Simulation summary

[LDA] K2CdSn [Cmcm], neutral tin vacancy defect, 32-atom cell: theoretical gap between filled and empty levels = 0.000 eV
[PBEsol] MgC2 [P42/mnm], gold replacing magnesium, 1 in 16: theoretical gap between filled and empty levels = 0.189 eV
[HLE17] Ga2SSe2 [I41md], neutral S vacancy, 30-atom cell: theoretical gap between filled and empty levels = 0.572 eV
[r2SCAN] In5Ga2AsSb6 [P1], neutral arsenic antisite on the gallium site (next to 4 Sb), 28-atom cell: theoretical gap between filled and empty levels = 0.000 eV
[revM06] Rb2TeBr4I2 [I4/m], selenium replacing bromine, 1 in 20: theoretical gap between filled and empty levels = 2.479 eV, net spin moment of the cell = 1 μB, largest spin moment on one atom = 0.544 μB
[r2SCAN] TiSn4Se10, neutral selenium vacancy defect (site 5 of 5) in a sheet, 30-atom cell: theoretical gap between filled and empty levels = 0.000 eV
[PBEsol] HfSn3S7Se [Cm], arsenic replacing sulfur (site 5 of 7), 1 in 14: theoretical gap between filled and empty levels = 0.000 eV
[LDA] stannite Cu2CdSnS4 [I-42m], platinum replacing tin, 1 in 5: theoretical gap between filled and empty levels = 0.000 eV
[GAM] Ca3NbN3 [Cmcm], oxygen replacing nitrogen (6-fold site), 1 in 12: theoretical gap between filled and empty levels = 0.000 eV
[HSE06] Ga6PSb5 [P3m1]: theoretical gap between filled and empty levels = 0.079 eV
[MS-B86bl] alpha-GeTe, iron replacing germanium, 12.5% Fe: theoretical gap between filled and empty levels = 0.000 eV
[rVV10] Sb2SeTe2 [P-1], arsenic replacing selenium (3-fold site), 1 in 6: theoretical gap between filled and empty levels = 0.000 eV
[HSE06] Fe2ZrO5 [Cmcm], neutral O vacancy (next to 3 Fe and 1 Zr), 48-atom cell: theoretical gap between filled and empty levels = 1.113 eV, net spin moment of the cell = 2 μB, largest spin moment on one atom = 4.132 μB
[PBEsol] Ga4Al2P3Sb3 [Pm]: theoretical gap between filled and empty levels = 0.000 eV
[AM05] NaCdSb [P4/nmm], neutral Cd-on-Sb antisite, 24-atom cell: theoretical gap between filled and empty levels = 0.000 eV
[PBEsol] grattarolaite (Fe3PO7) (remark: not the ground state; doubtful): theoretical gap between filled and empty levels = 0.268 eV